crystal	symmetry	method	electron density of states mass [m_e]	effective density of conduction states at 300 K [per cm³]	distance to the next conduction band [eV]	hole mass [m_e]	hole density of states mass [m_e]	effective density of valence states at 300 K [per cm³]
Rb2Sb4O11	C2/m	r2SCAN	0.39	6.2e+18	1.53	14	15	1.5e+21